We ran PBEsol on the (100) surface of SrPtGe3 (I4mm) (thickness t = 4.5 Å) and found that its average DOS within approximately ±0.2 eV of the Fermi level is 0.678 states/eV per atom.
When neutral Mn_Ni (site 2 of 2) in Ni6MnO8 (R-3m) (supercell of 30 atoms) is calculated with PBE, the average outward relaxation of the first-neighbor shell around the defect is 0.016 Å and the largest displacement of a host atom is 0.026 Å.